Computed values

[PET-OMAD-S (machine-learned potential)] BaSrHg2Sb2 (P-3m1), at 4 GPa: V/N = 28 Å^3/atom
[PBEsol+DMFT] TaRuCoGa (F-43m), +1% biaxial strain in the (111) plane: largest persistent d-electron local moment in the paramagnet = 0.568 Bohr magnetons, max. instantaneous d moment = 1.492 Bohr magnetons, quasiparticle mass renormalization = 1.758
[r2SCAN0] Ca2LuAgTe4 (P2/m): computed E_g = 2.1 eV
[MACE-MPA-0 (machine-learned potential)] Co2Pb5 (#166): formation energy = 0.3 eV atom⁻¹
[LDA] Co5Cu2Al7 (#123) (remark: doubtful: it includes the strain energy of another functional's geometry): formation energy = -0.6 eV atom⁻¹
[r²SCAN] CrFe2Ru (I-4m2) (remark: doubtful: it includes the strain energy of another functional's geometry): relative energy E_rel (reference: I4/mmm structure) = -11.22 meV per atom
[SevenNet-l3i5 (machine-learned potential)] La2CoIn8 (#123) (remark: without LO-TO splitting): highest Γ-point phonon frequency = 155 1/cm
[r²SCAN] Ti6CSe2 (#12): cell length a = 10.21 Å, unit-cell edge length b = 3.304 Å, lattice constant c = 7.937 Å, density = 5.670 g cm⁻³, avg. NN distance r_NN = 2.323 Å, lattice parameter β (conventional cell) = 90.53 degrees
[PET-OMat-S (machine-learned potential)] CaRhFeAsP (#44): V/N = 17 Å^3/atom
[PBEsol] CdZrF6 (#148): V/N = 19 Å^3/atom
[LDA] H3CdSBr3 (#1), fixed H3CdSI3 cell (remark: doubtful): hole effective mass (harmonic mean over directions) = 1.809 mₑ
[PBEsol] Ru6CoNi3 (#99), fixed Fe6CoNi3 cell: computed E_g = 0.0 eV
[LDA] SnSe (P-6m2): density of electronic states g(E) within roughly 0.2 eV on either side of the Fermi level = 0.325 states/eV per atom, average Fermi velocity = 7.086 10⁵ m/s, Hill shear modulus = 15.50 GPa, VRH Young's modulus = 42.30 GPa, elastic constant C11 = 52.69 GPa, elastic constant C12 = 38.40 GPa; vs observed: SnSe (α, Pnma): shear modulus 16 GPa, Young's modulus 39 GPa
[HSE06+D3] CSe2 (#136): computed E_g = 3.3 eV
[PET-OMat-S (machine-learned potential)] RhNiPd4 (Amm2): Hill shear modulus = 45.21 GPa, VRH Young's modulus = 124.7 GPa, polycrystalline Poisson's ratio ν (Hill average) = 0.379, longitudinal sound velocity v_l (polycrystalline) = 4.545 km s⁻¹, transverse acoustic velocity v_T in polycrystalline form = 2.009 km s⁻¹, Θ_D (elastic) = 276.8 K
[rev-vdW-DF2] In2Zn2O5 (#164) (remark: doubtful): hole effective mass (harmonic mean over directions) = 1.711 mₑ, polycrystalline Poisson's ratio ν (Hill average) = 0.360
[LDA] CaSnO3 (#127): electron band mass = 0.30 mₑ
[r2SCAN0] PbS (#186), (0001) biaxial strain, ε = +2%: computed min. direct gap = 1.522 eV; vs observed: unstrained PbS (rocksalt, Fm-3m): smallest direct gap 0.41 eV (300 K, direct)
[LDA] MgCd3Zn2S6 (#156): hole effective mass (harmonic mean over directions) = 0.472 mₑ
[EAM (force field)] Ag9Cu (#83), (100) biaxial strain, ε = -3%: V/N = 16 Å^3/atom
[PBEsol] Hf8Ni4As3P (#8), (001) biaxial strain, ε = +1.5%: V/N = 17 Å^3/atom
[PET-OMAD-S (machine-learned potential)] PdPtLiZn (#139), fixed PdPtAuZn cell: bulk elastic modulus = 63 GPa
[PBEsol] Mg2NiGaO6 (#146), (0001) biaxial strain, ε = -1%: V/N = 9 Å^3/atom
[r2SCAN+D3(BJ)] NbMoWSSe5 (Cm), +1.2% biaxial strain in the (001) plane: cell length a = 17.59 Å, unit-cell edge length b = 3.382 Å, lattice constant c = 6.594 Å, density = 7.080 g cm⁻³, avg. NN distance r_NN = 2.502 Å, distance from selenium to the closest atom in its first coordination shell = 2.533 Å
[PBEsol] MgSc2SiO6 (#148): computed min. direct gap = 4.734 eV
[PBEsol] Zr4AuIn3 (#123) (remark: without LO-TO splitting): highest Γ-point phonon frequency = 194 1/cm
[HSE06] AgCd2AlTe4 (#121): computed E_g = 1.8 eV
[PBEsol] Ti3ZrBi2P2 (#187): V/N = 19 Å^3/atom
[r²SCAN] CuPt2NiAl4 (#65): density = 9.629 g cm⁻³, avg. NN distance r_NN = 2.552 Å, cell length a = 6.064 Å, unit-cell edge length b = 11.74 Å, lattice constant c = 3.006 Å, avg. NN distance at the Cu site (14 neighbors) = 2.749 Å
[MS-PBEl] Ca6CrSO7 (#216) (remark: doubtful: the average over energy may be far from the value at the Fermi level itself, and can even change the other way): density of electronic states g(E) within roughly 0.4 eV on either side of the Fermi level = 0.272 states/eV per atom
[r²SCAN] Y2AgCd (#123), (001) biaxial strain, ε = +1.2%: strain along the (001) plane normal = -1.147 %
[r2SCAN+SOC] CoNi2Ga (#123), (001) biaxial strain, ε = -3%: density of electronic states g(E) within roughly 0.2 eV on either side of the Fermi level = 0.549 states/eV per atom, highest spin moment of any atom = 1.728 Bohr magnetons, maximum absolute local orbital moment = 0.075 Bohr magnetons